First-principles data

4H-silicon carbide, Ir substitutional on Si, 4H polytype, Si(h) site, q = +1, no phonon-carrier scattering, defect concentration 1×10²⁰ cm⁻³, directionally averaged | PBEsol (partly with r²SCAN force constants) + T-matrix and Boltzmann transport (remark: the same calculation in r2SCAN missed its lab check on dopants that give free carriers; the defect's scattering is probably a little low; from a small supercell, whose images affect the defect strongly; the force constants are rough) | phonon thermal conductivity at 300 K with defect-induced force-constant changes but no mass difference 302 W/(m K)
2H-aluminum nitride, Mn substitutional on Al, 1 × 10^20 defects per cm^3, each with charge +2 and 2 unpaired electrons, no phonon scattering by free carriers | PBEsol (partly with r²SCAN force constants) + T-matrix and Boltzmann transport (remark: the same calculation in r2SCAN missed its lab check on dopants that give free carriers; the defect's scattering is probably a little low; leaves out scattering by the defect's spin or reorientation) | κ_lat perpendicular to c at 300 K 177 W/(m K) | lattice contribution to the thermal conductivity in the c direction at 300 K 162 W/(m K)